formula  case  method  remark  result
dehydrated a-SiO2 surface carrying free OH groups (1.4 per nm²) alongside strained, exposed Si atoms  N atom (bonded to 3 C; one of 2 alike) of intact adsorbed 1,3-dimethylimidazol-2-ylidene, adsorbate coverage of 0.69 per nm²  r²SCAN ΔSCF on r²SCAN+rVV10 geometries  not checked against measurements; one small patch, and a learned potential made the glass; the surface is metastable, as it has a lower form  core-level N 1s binding-energy shift (relative to N bonded to 3 C in gaseous IMe) 1.66 eV; initial-state part of the N 1s shift (relative to N bonded to 3 C in gaseous IMe) 2.45 eV; final-state (screening) part of the N 1s shift (relative to N bonded to 3 C in gaseous IMe) -0.79 eV
β-Si3N4(0001) slab terminated by 6.0 NH2 and 6.0 NH per square nanometer of surface  N atom (in C10H24MoN3; bonded to C and Mo; one of 2 alike) of the adsorbed product of the step N-H* + Mo(NtBu)2(NMe2)2 → N-Mo(NtBu)2(NMe2)* + HNMe2, adsorbate coverage of 0.67 per nm²  r²SCAN ΔSCF on r²SCAN+rVV10 geometries  not checked against measurements; the product may have lower forms  core-level N 1s binding-energy shift (relative to N bonded to C and Mo in gaseous Mo(NtBu)2(NMe2)2) -0.77 eV; initial-state part of the N 1s shift (relative to N bonded to C and Mo in gaseous Mo(NtBu)2(NMe2)2) 0.00 eV; final-state (screening) part of the N 1s shift (relative to N bonded to C and Mo in gaseous Mo(NtBu)2(NMe2)2) -0.77 eV